a mean-field microkinetic model on RPBE//rev-vdW-DF2 (worse than guessing on published processes) gives thermal ALD of Cu on Cu(111) from Cu(hfac)(cod), then chd (doses: 10 Pa for 2 s then 100 Pa for 10 s, with 5 s purges, chd: 1,3-cyclohexadiene, cod: 1,5-cyclooctadiene, hfac: hexafluoroacetylacetonate) (remark: this model missed its lab check; the precursor already loosens a ligand as it lands; the model has no sink for the precursor's carbon, so any that stays limits growth; no growth of Cu; that may be false, as this functional puts deposition too far uphill) a net number of Cu atoms deposited per unit area per cycle at 100 °C of 0.00 atoms/nm², a net number of Cu atoms deposited per unit area per cycle at 200 °C of 0.00 atoms/nm², a net number of Cu atoms deposited per unit area per cycle at 300 °C of 0.00 atoms/nm² and a net number of Cu atoms deposited per unit area per cycle at 400 °C of 0.00 atoms/nm².